1. MgTiN2 (space group Fd-3m): r2SCAN meta-GGA V/N 10 Å3/atom
2. PdAg3 (space group #139), (112) facet: r2SCAN meta-GGA work function φ 4.5 eV
3. Na2GaAlTe4 (space group #121), (110) facet: r2SCAN+rVV10 surface energy γ 0.3 J/m²
4. KCu3Ni3In(P2O7)4 (space group #3): r2SCAN+U magnetization M 0.0 μ_B/atom